Task: estimate the r2SCAN+rVV10 result for a two-dimensional structure of GeBi2Te4 [R3m, rhombohedral] (1-layer) (remark: doubtful: it includes the strain energy of another functional's geometry).
Answer: E_form -0.13 eV per atom

Task: estimate the PBE result for the point defect Ge_P in AlPO4 [I-4, tetragonal] (on 1 of 5 sublattice sites).
Answer: total magnetization of the cell 1 Bohr magnetons and largest atomic spin magnetic moment 0.152 Bohr magnetons

Task: estimate the PBE result for CrWN2 [P3m1, trigonal] (remark: doubtful).
Answer: a-axis length 2.800 angstrom, lattice constant c 10.95 angstrom, calculated density 11.78 g/cc, nearest-neighbor distance averaged over all atoms 2.092 angstrom and mean nearest-neighbour (NN) distance of nitrogen for a coordination number of 6 2.120 angstrom

Q: What does r²SCAN give for the neutral point defect V_Sb in NaSbO2 [C2/c, monoclinic] (32-atom supercell, referenced to the pure elements) (remark: doubtful: a reported test of magnetic order or of stability may not show what is said of it)?
A: The formation enthalpy is 2.52 eV.